DFT results

gaseous SnH3(SMe), name: trihydrido(methanethiolato)tin by ωB97M-V//ωB97X-D3(BJ) (remark: not checked against measurements) → vertical ionization potential 8.90 eV, adiabatic ionization energy 8.56 eV, adiabatic electron affinity 0.18 eV, VDE (anion) 1.56 eV
gaseous Al(OMe)2, name: dimethoxoaluminium by CCSD(T)//ωB97X-D3(BJ) (remark: not checked against measurements) → vertical ionization potential 8.04 eV, adiabatic ionization energy 6.80 eV, vertical electron affinity (VEA) 1.10 eV, adiabatic electron affinity 1.52 eV, VDE (anion) 1.88 eV
gaseous AlCl2(StBu), name: (tert-butanethiolato)dichloroaluminium by ωB97M-V//ωB97X-D3(BJ) (remark: not checked against measurements) → vertical ionization potential 9.45 eV, adiabatic ionization energy 8.92 eV, adiabatic electron affinity 0.94 eV, VDE (anion) 2.08 eV
gaseous AsH2(NHtBu), name: (tert-butylamino)arsine by CCSD(T)//ωB97X-D3(BJ) (remark: not checked against measurements) → vertical ionization potential 8.80 eV
gaseous 1,4-C6H4F2, name: 1,4-difluorobenzene by r2SCAN-D4//ωB97X-D3(BJ) (remark: this method's mean absolute error is over its lab check's limit) → vertical ionization potential 9.08 eV
gaseous XeF2, name: xenon difluoride by ωB97M-V//ωB97X-D3(BJ) (remark: not checked against measurements) → vertical ionization potential 12.44 eV, adiabatic ionization energy 12.29 eV, vertical electron affinity (VEA) 0.65 eV, adiabatic electron affinity 2.64 eV
gaseous SiH3(NHtBu), name: (tert-butylamino)silane by ωB97M-V//ωB97X-D3(BJ) (remark: not checked against measurements) → vertical ionization potential 8.80 eV, adiabatic ionization energy 8.34 eV
gaseous Zn(OH), name: hydroxozinc by CCSD(T)//ωB97X-D3(BJ) (remark: not checked against measurements) → vertical ionization potential 8.67 eV, adiabatic ionization energy 8.60 eV, vertical electron affinity (VEA) 1.49 eV, adiabatic electron affinity 1.57 eV, VDE (anion) 1.73 eV
gaseous GaH3(CO), name: carbonyltrihydridogallium by PBE0-D3(BJ)//ωB97X-D3(BJ) (remark: not checked against measurements) → vertical ionization potential 10.62 eV, adiabatic ionization energy 9.66 eV, adiabatic electron affinity 0.73 eV, VDE (anion) 1.66 eV
gaseous IrCp(CO)(NMe3), name: carbonyl(cyclopentadienyl)(trimethylamine)iridium by PBE0-D3(BJ)//ωB97X-D3(BJ) (remark: not checked against measurements) → vertical ionization potential 6.04 eV, adiabatic ionization energy 5.86 eV, adiabatic EA with the anion optimized to a complex of weakly interacting fragments 0.21 eV, anion VDE (anion is a weakly bound complex of fragments) 1.83 eV
gaseous HfHCl3, name: trichlorohydridohafnium by B2GP-PLYP-D3(BJ)//ωB97X-D3(BJ) (remark: not checked against measurements) → vertical ionization potential 11.49 eV, adiabatic ionization energy 10.67 eV, vertical electron affinity (VEA) 0.46 eV, adiabatic electron affinity 0.90 eV, VDE (anion) 1.84 eV
gaseous Fe(allyl)2, name: bis(allyl)iron by ωB97M-V//ωB97X-D3(BJ) (remark: not checked against measurements) → vertical ionization potential 7.07 eV, adiabatic IP (cation undergoes rearrangement) 6.28 eV